Simulation summary

Task: estimate the r2SCAN+U+rVV10 result for Sn<sub>2</sub>VF<sub>6</sub> [C2/m].
Answer: elastic constant (C44) 32.8 GPa, elastic constant (C55) 14.8 GPa, elastic constant (C66) 6.8 GPa, elastic constant (C15) -8.4 GPa, elastic constant (C25) -3.3 GPa and elastic constant (C35) -0.1 GPa

Q: What does r²SCAN give for TiV<sub>4</sub>Mo [F-43m]?
A: The colour CIELAB (L*) is 85, the colour CIELAB (a*) is -4, the colour CIELAB (b*) is 7 and the colour CIELAB (C*) is 8.

Q: What does r2SCAN+rVV10 give for H14B12O12 [P21/c]?
A: The calculated band gap is 2.49 eV.

Task: estimate the r2SCAN shifted to the HSE06 gap result for Cs2Be2O3 [P21/c].
Answer: refractive index at long wavelengths 1.62, electronic permittivity 2.62, refractive index at 589 nm 1.64, birefringence at long wavelengths 0.022, birefringence at 589 nm 0.025 and Abbe number 46